compound, symmetry, method, result
GaSc2Si2, P4/mbm, r²SCAN, elastic shear modulus 65.1 GPa; modulus of elasticity 160 GPa; Poisson ratio 0.23; density ρ 4.14 g cm⁻³; bulk modulus B 98.4 GPa; universal anisotropy factor A_U 0.50
Sb2Se, P21/m, r²SCAN+rVV10, real part of the dielectric function at 633 nm 16; ε_2 at 633 nm 23
B3NbNi, Cmcm, r²SCAN, Nb 4d partial density of states at the Fermi level per eV per Nb atom 0.61; Ni 3d partial density of states at the Fermi level per eV per Ni atom 1.04; B 2p partial density of states at the Fermi level per eV per B atom 0.16
C3H6IN3S2, C2/c, r²SCAN+rVV10 shifted to the HSE06 gap, direct absorption edge (α = 1 μm⁻¹) 3.53 eV; theoretical onset–gap separation (E_onset − E_gap) 0.08 eV; direct absorption edge (α = 10 μm⁻¹) 3.76 eV; direct absorption coefficient at 589 nm 0.00 per μm; maximum theoretical PV efficiency for a 0.5-micrometer-thick absorber (direct absorption only) 1.2 %
CrIr2Ni2, Immm, r²SCAN, volume 12 Å3/atom
Cu3Ni2Zn3, Pmmm, r²SCAN, absorption cross section per unit volume of a small sphere in water from 400 to 700 nm 18 μm²/μm³; absorption cross section per unit volume of a small sphere in water from 700 to 1350 nm 5.6 μm²/μm³
Cu4Mn6O15S4Sr8, C2/m, r²SCAN, S 3p electron count per atom (filled states) 5.2; occupied S 3p band center relative to the Fermi level -4.21 eV
BaCa2MoN4, Pbca, r²SCAN, ΔH_f -1.2 eV atom⁻¹